Computed values

* amorphous SiO$_2$ surface with an OH density of 4.1 nm⁻², etch step (*O)2SiF2 + HF(g) + H2O(g) → (*O)SiF3 + *OH + H2O(g) (HF breaking the Si-O back bond, with H2O as the proton's relay; once the site has reacted with 1 HF), four-coordinate silicon site, initial bond distances 1.57 and 1.57 Å to fluorine, 1.61 and 1.61 Å to oxygen, 1.45 nm² cell: rev-vdW-DF2//r2SCAN+rVV10 (remark: not checked against measurements; one patch of a glass that a learned potential made; one site of one small amorphous model; the surface is metastable, as it has a lower form) co-adsorption energy of both molecules before reaction (negative if bound) -1.29 eV, reaction energy (from the separated reactants to the separated products) -0.62 eV, reaction energy (from the separated reactants to the adsorbed products, before desorption) -1.29 eV, desorption energy of the gaseous product 0.67 eV
* Si(100)-(2×1) slab fully H-capped at the dimers, one H per dimer atom, etch step (*Si)2(*SiH)SiH + H2O(g) + NH3(g) → (*Si)2(*SiH)Si(OH) + H2(g) + NH3(g) (H2O replacing H, with NH3 as the proton's relay), 1.18 nm^2 surface supercell: ωB97M-V//r2SCAN+rVV10 with a CCSD(T) cluster correction (remark: not checked against measurements) co-adsorption energy of both molecules before reaction (negative if bound) -0.67 eV, reaction energy (from the separated reactants to the separated products) -0.52 eV, reaction energy (from the separated reactants to the adsorbed products, before desorption) -0.98 eV, desorption energy of both gaseous products 0.46 eV
* (0001) surface of β-Si$_3$N$_4$ terminated by NH$_2$ (6.0 nm⁻²) and NH (6.0 nm⁻²), etch step (*N)2(*NH)SiH + HF(g) + H2O(g) → (*N)2(*NH)SiF + H2(g) + H2O(g) (HF replacing H, with H2O as the proton's relay), supercell cross-section 1.50 nm²: rev-vdW-DF2//r2SCAN+rVV10 (remark: not checked against measurements) co-adsorption energy of both molecules before reaction (negative if bound) -1.22 eV, reaction energy (from the separated reactants to the separated products) -1.50 eV, reaction energy (from the separated reactants to the adsorbed products, before desorption) -1.97 eV, desorption energy of both gaseous products 0.48 eV
* H-terminated Si$_{0.5}$Ge$_{0.5}$(100)-(2×1) with one H per dimer atom, etch step (*Ge)(*GeH)(*Si)Si(OH) + H2O(g) + H2O(g) → (*GeH)(*Si)Si(OH)2 + *GeH + H2O(g) (H2O breaking the Si-Ge back bond, with a second H2O as the proton's relay), reactant geometry at Si: r(Si–O) = 1.66, r(Si–Si) = 2.36, r(Si–Ge) = 2.40 and 2.47 Å, scissile bond 2.40 Å, A$_{cell}$ = 1.22 nm²: HSE06-D3(BJ)//r2SCAN+rVV10 with a ωB97M-V cluster correction (remark: not checked against measurements; one random arrangement of the alloy) co-adsorption energy of both molecules before reaction (negative if bound) -0.87 eV, reaction energy (from the separated reactants to the separated products) -0.20 eV, reaction energy (from the separated reactants to the adsorbed products, before desorption) -0.60 eV, desorption energy of the gaseous product 0.40 eV